DFT results

A Ga atom (bonded to 4 O; 3.90 Å from the defect) at an O vacancy (charge 0; the missing O was bonded to 1 In and 2 Zn; nearest metals Zn at 1.9 Å, In at 1.9 Å, Zn at 2.3 Å, Ga at 2.8 Å and Ga at 3.0 Å) in glassy InGaZnO4 was studied in HSE06 on r²SCAN geometries (remark: such values missed their lab check; a learned potential made the glass), where its ⁷¹Ga quadrupole coupling constant (C_Q) equals 11.8 MHz.